Simulation summary

crystal & symmetry & case & theory & remark & result \\
\hline
α-quartz SiO2 & P3221 & B on Si's site next to interstitial H, charge +1, spin 1/2, about C1 symmetry, nucleus: O with 2 Si at 1.60 to 1.64 Å, 2.63 Å from the atom with the most spin & PBEsol on HSE06 geometries & HSE06, which gave the structure, may spread the hole too far & isotropic part of the ¹⁷O hyperfine tensor -6.60 MHz; anisotropic ¹⁷O hyperfine coupling constant b (A∥ = a + 2b) -9.49 MHz; e²qQ/h for ¹⁷O -4.95 MHz; Voronoi atomic spin population ρ 0.058 electrons \\
the gas-phase dissociative ionization e⁻ + HfCl2(OEt) → HfCl(OEt) + Cl⁺ + 2 e⁻ & - & - & CCSD(T)//ωB97X-D3(BJ) & not checked against measurements; the spin-orbit correction may lower a closed shell slightly too much & thermochemical threshold E$_{th}$(0 K) 17.88 eV \\
bare TiN(100) & - & reaction Hthd → C11H19O2* + H* (by C-H scission, with the H going to the surface's N; Hthd = 2,2,6,6-tetramethyl-3,5-heptanedione (enol)), 1.78 nm² cell, gas at 10 Pa & transition-state theory on r2SCAN+rVV10 & this method missed its lab check on sticking probabilities; the product can fall back, so it assumes a further step that takes 1 s; with estimated vibrations & log₁₀ of the net reaction rate per surface site (s⁻¹) at 150 °C, side reactions ignored -22.8; log₁₀ of the net reaction rate per surface site (s⁻¹) at 250 °C, side reactions ignored -18.1; log₁₀ of the net reaction rate per surface site (s⁻¹) at 350 °C, side reactions ignored -15.0; log₁₀ of the net reaction rate per surface site (s⁻¹) at 450 °C, side reactions ignored -12.8 \\
the reaction SiHN(CH3)2* → SiN(CH3)2* + H* on Si-terminated NiSi2(111) & - & - & harmonic transition-state theory on RPBE//rev-vdW-DF2 & - & log₁₀ of the forward rate constant k$_{f}$ (s⁻¹) at 200 °C 8.7; log₁₀ of the forward rate constant k$_{f}$ (s⁻¹) at 300 °C 9.5; log₁₀ of the forward rate constant k$_{f}$ (s⁻¹) at 400 °C 10.1; log10 of the reverse rate constant in s⁻¹ at 300 °C, per site at unit coverages 7.9 \\
all-amorphous Al$_{2}$O$_{3}$-on-InGaZnO$_{4}$ stack & - & O atom (bonded to 1 Ga at 1.87 Å and 2 In at 2.07 to 2.15 Å; 1.3 Å into the amorphous InGaZnO4 from the interface) in a stack & HSE06 ΔSCF & atoms' shifts narrowly missed their lab check; one small model of the interface & O 1s core-level shift with respect to the mean binding energy in the a-InGaZnO$_{4}$ interior -0.13 eV \\
Si(nPr)Cl3 adsorbed on amorphous HfO2 with 6.7 OH per nm² & - & coverage 0.84 per nm², reacted: split into SiC3H7Cl2 (on O) and Cl (on Hf), 1 Si-Cl bond opened & r2SCAN+rVV10 & not checked against measurements; one small patch, and a learned potential made the glass; other products may be lower & adsorption energy with surface reaction, referenced to the gas-phase molecule (exothermic negative) -1.99 eV \\
In-doped wurtzite AlN with In on 16.7% of cation sites & - & fully relaxed, single Al$_{40}$In$_{8}$N$_{48}$ SQS & r2SCAN+rVV10 & this method missed its lab check & high-frequency relative permittivity ε$_{∞}$ perpendicular to c 4.58; extraordinary component of the high-frequency dielectric tensor, E ∥ c 4.79 \\
hexagonal TaN & P$\bar{6}$m2, #187 & randomly distributed substitutional Cl on N sites, N-site fraction 24%, overall site fraction 11.8/100 & PBEsol & the lattice partly rebuilt itself on relaxing; a cell changed shape, which a film might not allow; not fully relaxed & N(E$_{F}$) 0.35 states/(eV atom) \\
gas-phase ion-pair formation e⁻ + SiF4(py) → SiF3(py)⁺ + F⁻ + e⁻ & - & py: pyridine & B2GP-PLYP-D3(BJ)//ωB97X-D3(BJ) & not checked against measurements & thermochemical threshold E$_{th}$(0 K) 8.03 eV \\
the gas-phase dissociation ZnMe(OSiH3)⁺ → Zn(OSiH3)⁺ + CH3 & - & - & ωB97M-V//ωB97X-D3(BJ) & not checked against measurements & D(0 K) 2.20 eV \\
orthorhombic NiSi & Pnma, #62 & MnP prototype, b < a < c setting, [010] tensile loading, other stresses relaxed to zero & r2SCAN & - & length of the most stretched Si–Si bond at 18.1% tensile strain 2.847 angstrom; length of the most stretched Si–Si bond at 18.8% tensile strain 2.850 angstrom; length of the most stretched Si–Si bond at 20% tensile strain 2.850 angstrom \\
S segregated at the fcc Rh Σ5 (310)[001] symmetric tilt GB & - & interstitial, 4.38 solute atoms/nm² & LAK + Landauer transport & the same calculation in r2SCAN missed its lab check on pure metals' clean boundaries; the solute changed the boundary's structure; may not be converged & increase in resistance-area product over the clean boundary 0.148 fΩ m²; Sharvin-corrected specific resistance 0.650 fΩ m²; average electron reflection coefficient 60.8 %; area-normalised Landauer conductance, G/A 0.9349 ×10¹⁵ S/m² \\
gaseous ZnMe(NEt2) & - & name: (diethylamido)(methyl)zinc & binary-encounter-Bethe (BEB) theory on Hartree-Fock orbitals with an ωB97M-V threshold & not checked against measurements & k$_{iz}$ (Maxwellian, T$_{e}$ = 2 eV) 7.5e-16 m³/s; k$_{iz}$ (Maxwellian, T$_{e}$ = 3 eV) 4.5e-15 m³/s; k$_{iz}$ (Maxwellian, T$_{e}$ = 5 eV) 2.6e-14 m³/s; k$_{iz}$ (Maxwellian, T$_{e}$ = 10 eV) 1.3e-13 m³/s \\
InGaZnO$_{4}$ in the amorphous state & - & Ga atom (bonded to 5 O; 2.67 Å from the defect) at interstitial H (charge -1; as H on metal; nearest metals In at 2.1 Å, In at 2.1 Å, Zn at 2.7 Å, Ga at 2.7 Å and In at 2.7 Å) & LAK on r2SCAN geometries & such values missed their lab check; a learned potential made the glass; usually not the lowest form at this charge & gallium-71 quadrupolar coupling C_Q 21.5 MHz \\
the gas-phase reaction P(nPr)3 → PH(nPr)2 + propene & - & - & PBE0-D3(BJ) & - & absolute wavenumber of the transition state's imaginary normal mode 1232 cm^-1; TS C-H bond distance (cleaving bond) 1.646 angstrom; TS P-C bond distance (cleaving bond) 2.169 angstrom; TS P-H bond distance (bond being made) 1.561 angstrom \\
pristine Ru(0001) & - & reaction Hf(NEtMe)4 → Hf(NEtMe)3* + NEtMe* (Hf(NEtMe)4 = tetrakis(ethylmethylamido)hafnium), A = 1.01 nm² per cell & r2SCAN+rVV10 & not checked against measurements & reaction energy with the products still adsorbed, referenced to the separated reactants -3.17 eV \\
isolated slab with 2 metal-atom layers built from bulk P21/c Hf$_{0.5}$Zr$_{0.5}$O$_{2}$ in the (100) orientation & - & Hf planes alternating with Zr planes, no capping or adsorbates & HSE06 on r2SCAN+rVV10 geometries & not checked against measurements & surface formation energy (mean of both faces) 1.58 J/m²; ΔE vs. bulk monoclinic (P21/c) 1349.8 meV per cation; absolute value of the vacuum-level discontinuity across the film 0.00 eV \\
amorphous indium zinc oxide with an atomic In:Zn ratio of 1:1 & - & Zn atom (bonded to 4 O; 3.53 Å from the defect) at an O vacancy (charge +2; the missing O was bonded to 3 In and 1 Zn; nearest metals Zn at 2.1 Å, In at 2.4 Å, In at 2.6 Å, In at 2.7 Å and Zn at 2.8 Å) & HSE06 on r2SCAN geometries & such values missed their lab check; a learned potential made the glass & C_Q(⁶⁷Zn) 34.0 MHz \\
clean copper (100) surface & - & ordered monolayer of the amine C18H39N (R-NH2 → RNH2*, R = octadecyl), 2-molecule cell, 5.26 molecules/nm² & BEEF-vdW on rev-vdW-DF2 geometries & not checked against measurements; not every molecule is bonded to the surface & energy of reaction per attached molecule starting from the unfunctionalised substrate and the gas (negative if downhill) -1.48 eV \\
gas-phase reaction SiH3(iBu) → SiH4 + Me2C=CH2 & - & - & PBE0-D3(BJ) & not checked against measurements & ΔH‡ (298 K), one step 280.8 kJ/mol; activation entropy ΔS‡ at T = 298 K and p = 1 bar for a single step -24 J/(mol K) \\
GaN:Sc (41.7 cat%), layered hexagonal structure with the layers fixed flat & - & -1% biaxial strain relative to the wurtzite phase's (0001) plane, one Ga$_{28}$Sc$_{20}$N$_{48}$ SQS cell & LDA & not checked against measurements & relative energy with respect to the wurtzite film 306.1 meV per formula unit \\
OH adlayer on the Si-terminated ZrSi$_{2}$(021) surface (c < a < b) & - & in-plane cell area 0.92 nm² & optB88-vdW//rev-vdW-DF2 & not checked against measurements; the surface itself rearranges; lies above a mixture of thinner and denser layers in rev-vdW-DF2 & mean reaction energy per adsorbate for forming the adlayer from H$_{2}$O(g) and H$_{2}$(g), at 10.9 nm⁻² -1.25 eV \\
InN & - & Y atom occupying an In lattice site & r2SCAN & - & nearest-neighbour distance d$_{NN}$ of Y (neighbour: N), charge 0 2.24 angstrom; off-center displacement of Y (charge state 0) 0.03 angstrom \\
an O vacancy with 2 Al in place of Hf and Zr beside it near the interface of orthorhombic Hf0.5Zr0.5O2(100) on amorphous SiO2 & - & 0.3 Å into the orthorhombic Hf0.5Zr0.5O2 from interface 1 & HISS & one site in one model; the same calculation in HSE06 missed its lab check & ε(+2/0) − E$_{VBM}$ (orthorhombic Hf$_{0.5}$Zr$_{0.5}$O$_{2}$) 2.09 eV; ε(0/-2) − E$_{VBM}$ (orthorhombic Hf$_{0.5}$Zr$_{0.5}$O$_{2}$) 5.32 eV \\